Calculated properties

| compound | space group | functional | remark | result | observed |
|---|---|---|---|---|---|
| Ca2CdO3 | #71 | PBEsol on HSE06 bands + spin-orbit coupling | - | isotropically averaged electron mobility μ_e at room temperature 158.2 cm²/Vs | - |
| Ni6Au3Zn2Cu | #12 | rev-vdW-DF2 | - | average DOS within approximately ±0.4 eV of the Fermi level 1.095 states/eV per atom; DOS spin polarization near E_F -26.75 %; maximum local spin moment 0.307 Bohr magnetons | - |
| corderoite (Hg3S2Cl2) | I213 | HSE06 | - | theoretical bandgap 3.10 eV | band gap = 2.56 eV (indirect) |
| Sr2Ca2AsS2Cl | #44 | WC | - | harmonic average of the effective mass of holes over crystal directions 0.413 m0 | - |
| Lu2MoO6 | #121 | r²SCAN | - | lowest zone-center optical phonon frequency (negative if imaginary) 73.00 cm^-1 | - |
| SrAg2Se2 | #166 | BLYP | without LO-TO splitting | highest optical phonon frequency at Γ 138 cm^-1 | - |
| Mg2CdZnTe4 | P-4m2 | N12-SX | - | theoretical smallest direct gap 2.442 eV | - |
| SbAl3As4 | #156 | SCAN | - | average DOS within approximately ±0.2 eV of the Fermi level 0.184 states/eV per atom | - |